KCuH3 [I4/mcm], neutral H vacancy (1-fold site), 30-atom cell, from the pure elements / r2SCAN meta-GGA / E_f: 0.3 eV
AlGaSb2 [P-4m2] / DFT-LDA / cell volume per atom: 28 Å3/atom
Nb₂MoReS₈ [Pmm2] / DFT-LDA / N(E) within ~0.4 eV of E_F: 0.507 states/eV per atom
W₄Mo [R-3m], (0001) facet, 4.5 Å thick layer / DFT (PBEsol) / average nearest-neighbor distance: 2.478 Å / distance between the top and bottom atomic planes of the slab: 3.154 Å / shortest interatomic contact: 2.421 Å
MgZnSe₂ [P3m1], (11-20) facet, 8.3 Å thick layer / DFT (PBE) / conduction band minimum below the vacuum level: 3.7 eV
Mg₂GaAl₃O₈ [R-3m] / PBE+D3(BJ) / formation energy from the elements: -2.8 eV per atom
Li₂IrGa [F-43m], Zn_Ga, 1 in every 8 substituted / DFT-LDA / N(E) within ~0.4 eV of E_F: 0.282 states/eV per atom
MgCdS₂ [P3m1] / PBE0@PBE / calculated E_gap: 3.7 eV
CoIr₂Si₆ [Immm] / DFT (PBEsol) / N(E) within ~0.4 eV of E_F: 0.369 states/eV per atom
In₂AlSb₃ [I-4m2] / LAK (remark: doubtful: it includes the strain energy of another functional's geometry) / formation energy from the elements: -0.3 eV per atom
Ga₂AlAs₃ [Cm] / optB88-vdW (remark: doubtful: it includes the strain energy of another functional's geometry) / formation energy from the elements: -0.4 eV per atom
rock-salt CaS [Fm-3m], V_Ca×, 32-atom supercell / DFT (PBEsol) (remark: doubtful: the moment doesn't fit the electron count, so bands are partly filled on this k-mesh) / calculated largest gap near E_F: 2.329 eV / calculated occupied-unoccupied gap: 0.000 eV; vs measured: undoped CaS (Fm-3m): band gap = 4.4 eV
Mg₂CdZn₂O₅ [Cm], V_Mg× (site 2 of 2), 30-atom host supercell, chemical potentials taken from the elemental phases / MACE-MPA-0 (machine-learned potential) / E_f: 7.0 eV
CdZn₄STe₄ [Imm2] / Stillinger-Weber (force field) / Voigt–Reuss–Hill shear modulus: 23.79 GPa / polycrystalline Young's modulus (Hill): 62.78 GPa
Sn2Pt2Se3S5, sheet / rev-vdW-DF2 / calculated E_gap: 0.9 eV
FeCoNi [I4mm], (100) surface, 6.1 Å film / PET-OMat-S (machine-learned potential) / E_surf: 2.4 J/m2
GeSiO₄ [P2₁/c], (001) facet, 4.7 Å thick layer / DFT (PBE) / ionization energy: 7.3 eV
rock-salt TiN [Fm-3m], (001) surface, 14.7 Å film / DFT (PBEsol) / E_surf: 1.5 J/m2
HfO₂ [P4₂/nmc], (100) facet, 5.3 Å thick layer / DFT (PBEsol) / average nearest-neighbor distance: 2.077 Å / distance between the top and bottom atomic planes of the slab: 3.682 Å / shortest interatomic contact: 2.034 Å
Hf2ZrSe4Te2 [C2/m] / rev-vdW-DF2 / formation energy from the elements: -1.2 eV per atom
chalcopyrite-type CuPN₂ / DFT-LDA / cell volume per atom: 9 Å3/atom
Zr₂GeSiO₈ [I-4] / AM05 / calculated E_gap: 4.1 eV
GaAl4P3As2 [R3m], (11-20) surface, 7.9 Å film / WC (remark: doubtful: it includes the strain energy of another functional's geometry) / E_surf: 0.9 J/m2
GaAlO₃ [R-3], Si_Ga, with 25% silicon / DFT (PBEsol) / lattice parameter a: 4.902 Å / c: 13.07 Å / average distance from the dopant site to its 6 nearest neighbors: 1.832 Å / change in cell volume per atom: -0.754 %